Simulation summary

compound	space group	method	result
Nb6Cd3Ag	Amm2	GGA-PBEsol	D(E) averaged from about 0.4 eV below to about 0.4 eV above EF 0.641 states/eV per atom; modulus of rigidity (Hill average) 50.41 GPa; aggregate Young's modulus Y (VRH) 133.9 GPa; max. Γ phonon freq. (computed cell) 239.0 cm^-1; νH 0.328; aggregate compressional wave velocity VP 4.645 km s⁻¹
Ga2Al3Se8	C2/m	DFT-LDA	D(E) averaged from about 0.4 eV below to about 0.4 eV above EF 0.255 states/eV per atom